{"formula": "ScSnTe", "sg": "P4/nmm", "xc": "r2SCAN meta-GGA", "cell volume per atom [Å³/atom]": 25.3}